AuCu$_{3}$Sn$_{4}$ (P-3m1, trigonal), neutral Sn vacancy (site 2 of 4), 48-atom host supercell; GGA-PBEsol; D(E) averaged from about 0.4 eV below to about 0.4 eV above E$_{F}$ 0.347 states/eV per atom
Au6In (R-3); v2-sregTM; D(E) averaged from about 0.4 eV below to about 0.4 eV above E$_{F}$ 0.295 states/eV per atom
Nb$_{6}$CN$_{2}$ (P312, trigonal), As replacing N (site 2 of 2), 1/6 substitution; AM05; D(E) averaged from about 0.4 eV below to about 0.4 eV above E$_{F}$ 0.432 states/eV per atom
Pd$_{6}$Sn$_{2}$Te (P-62m, hexagonal), neutral Sn vacancy, 27-atom host supercell; r²SCAN; D(E) averaged from about 0.4 eV below to about 0.4 eV above E$_{F}$ 0.321 states/eV per atom